First-principles data

compound  symmetry  system  functional  remark  formation energy from the elements [eV per atom]  experiment
ordered Ba0.5Sr0.5O2  C2/m, No. 12  2 + 2 superlattice  PBEsol  -  -1.92  -
cubic lanthanum aluminate  Pm-3m, No. 221  -  PBE  doubtful: it includes the strain energy of another functional's geometry  -3.24  LaAlO3 (perovskite, R-3c): formation enthalpy = -1801.6 kJ/mol, or -3.7345 eV/atom (298 K)
Al4SbAsBi2  P-4m2  3 + 3 superlattice  revPBE  doubtful: it includes the strain energy of another functional's geometry  -0.09  -
ordered Zr0.5Ti0.5Si  Pmn21, No. 31  -  AM05  doubtful: it includes the strain energy of another functional's geometry  -0.94  -
Mg2ZnCdTe4  P-4m2  3 + 3 superlattice  PET-MAD-S 1.6+D3(BJ) (machine-learned potential)  -  -0.80  -
Ga2Al2SiCO2  P3m1, No. 156  1 + 1 superlattice  PW91  doubtful: it includes the strain energy of another functional's geometry  -0.60  -
BiRuO3  R3c, No. 161  -  PBE  -  -0.93  -
ordered GaAs0.25P0.25Sb0.5  P-4m2, No. 115  2 + 2 superlattice  PBE  -  -0.22  -